{"compound": "LuSc3C3", "space_group": "Cc", "method": "HSE06 hybrid DFT", "hole mass (harmonic mean over directions) [m_e]": 0.209, "shear modulus (Hill average) [GPa]": 64.95, "Young's modulus (Hill average) [GPa]": 163.6, "energy of mixing from Sc4C3 and Lu4C3 in the I-43d structure [meV/atom]": 14.36, "Poisson's ratio (Hill average)": 0.260, "longitudinal speed of sound in a polycrystal [km/s]": 5.837}